Computed values

Crystal  Symmetry  System  Method  Result
Sc2GeS4  Fd-3m, No. 227  with the lattice vectors of Sc2GeSe4  SevenNet-0 (machine-learned potential)  polycrystalline shear modulus in the Voigt-Reuss-Hill approximation 4.46 GPa; E_Hill 12.79 GPa; elastic stiffness c11 56.46 GPa; elastic stiffness c12 20.31 GPa; elastic stiffness c44 0.76 GPa; Voigt-Reuss-Hill Poisson ratio ν_VRH 0.434
ZnSr3S4  P4/mmm, No. 123  -  PET-OMat-S+D3(BJ) (machine-learned potential)  polycrystalline shear modulus in the Voigt-Reuss-Hill approximation 32.13 GPa; E_Hill 80.43 GPa; elastic stiffness c11 91.48 GPa; elastic stiffness c12 41.47 GPa; elastic stiffness c13 24.58 GPa; elastic stiffness c33 122.3 GPa
ScInO3  P6_3/mmc, No. 194  -  DFT-PBEsol  polycrystalline shear modulus in the Voigt-Reuss-Hill approximation 60.84 GPa; E_Hill 162.6 GPa; elastic stiffness c11 265.1 GPa; elastic stiffness c12 171.8 GPa; elastic stiffness c13 93.96 GPa
W3Ge4  I4/mmm  -  DFT-PBEsol  polycrystalline shear modulus in the Voigt-Reuss-Hill approximation 151.6 GPa; E_Hill 366.2 GPa; elastic stiffness c11 340.7 GPa; elastic stiffness c12 159.2 GPa; elastic stiffness c13 127.0 GPa; elastic stiffness c33 369.6 GPa
TiVCu  Cmmm  on the lattice of HfTiCu  PET-OMat-S (machine-learned potential)  polycrystalline shear modulus in the Voigt-Reuss-Hill approximation 20.94 GPa; E_Hill 55.46 GPa; Voigt-Reuss-Hill Poisson ratio ν_VRH 0.324; longitudinal sound speed in the polycrystalline material 3.918 km s⁻¹; aggregate shear-wave velocity V_S 1.998 km s⁻¹; θ_D from the mean sound velocity 258.5 K
Al2YLaO6  Imm2, No. 44  -  MACE-MPA-0 (machine-learned potential)  polycrystalline shear modulus in the Voigt-Reuss-Hill approximation 108.0 GPa; E_Hill 271.6 GPa; Voigt-Reuss-Hill Poisson ratio ν_VRH 0.258; longitudinal sound speed in the polycrystalline material 7.564 km s⁻¹; aggregate shear-wave velocity V_S 4.320 km s⁻¹; θ_D from the mean sound velocity 645.7 K
NiCo3  P4/mmm, No. 123  -  EAM (force field)  polycrystalline shear modulus in the Voigt-Reuss-Hill approximation 66.65 GPa; E_Hill 177.7 GPa; Voigt-Reuss-Hill Poisson ratio ν_VRH 0.333; longitudinal sound speed in the polycrystalline material 5.500 km s⁻¹; aggregate shear-wave velocity V_S 2.751 km s⁻¹; θ_D from the mean sound velocity 411.9 K
Ni5Fe2Co  Cmmm, No. 65  -  MEAM (force field)  polycrystalline shear modulus in the Voigt-Reuss-Hill approximation 86.21 GPa; E_Hill 225.2 GPa; Voigt-Reuss-Hill Poisson ratio ν_VRH 0.306; longitudinal sound speed in the polycrystalline material 6.001 km s⁻¹; aggregate shear-wave velocity V_S 3.174 km s⁻¹; θ_D from the mean sound velocity 471.3 K